{"formula": "trigonal Al2B6N5P3", "sg": "P3m1", "xc": "PBEsol", "E_form [eV per atom]": -0.56}
{"formula": "BaAuO2", "sg": "R-3m", "xc": "r²SCAN+D4", "remark": "doubtful: it includes the strain energy of another functional's geometry", "E_form [eV per atom]": -1.53}
{"formula": "monoclinic Pd4Au3Sn2", "sg": "C2/m", "xc": "r2SCAN", "E_form [eV per atom]": -0.32}
{"formula": "trigonal SrBi2S6", "sg": "P-31m", "xc": "r²SCAN+D3(BJ)", "E_form [eV per atom]": -0.46}
{"formula": "tetragonal WPt8", "sg": "I4/mmm", "xc": "r²SCAN+SOC", "remark": "doubtful: it includes the strain energy of another functional's geometry", "E_form [eV per atom]": -0.18}
{"formula": "Cs2LiAgCl4", "sg": "P4mm", "xc": "vdW-DF-cx", "remark": "doubtful: it includes the strain energy of another functional's geometry", "E_form [eV per atom]": -1.84}
{"formula": "orthorhombic AuRhGeSe4", "sg": "Imma", "xc": "MACE-MPA-0 (machine-learned potential)", "E_form [eV per atom]": -0.26}
{"formula": "hexagonal ordered YTe0.5Se0.5", "sg": "P63/mmc", "xc": "r2SCAN", "remark": "doubtful: it includes the strain energy of another functional's geometry", "E_form [eV per atom]": -1.82}